Formula  Symmetry  System  Method  Result
BeB2O4  Pc  (010) surface  r2SCAN  surface formation energy 1.40 J/m2
ordered FeGe0.2Si0.8  R-3m, No. 166  -  r2SCAN  average volume per atom 10.4 A^3/atom
In2MgSiN4  P42/nnm, No. 134  -  r2SCAN  density 5.32 g/cm3; energy relative to competing phases 306 meV atom⁻¹; atomization energy per atom 4.22 eV/atom
Mo3TiB8  R3m, No. 160  -  r2SCAN  elastic shear modulus 224 GPa; elastic modulus (E) 538 GPa
Li3WO5H  Cc, No. 9  -  r2SCAN  elastic shear modulus 56 GPa; elastic modulus (E) 136 GPa
AlScTe3  Pnma, No. 62  spin-restricted  r2SCAN+rVV10  average volume per atom 32.0 A^3/atom
RuCu3O4  Cmmm, No. 65  -  r2SCAN  average volume per atom 12.7 A^3/atom
MgAl2SiN4  Pmn21  -  GW (G₀W₀@r2SCAN)  computed E_g 6.43 eV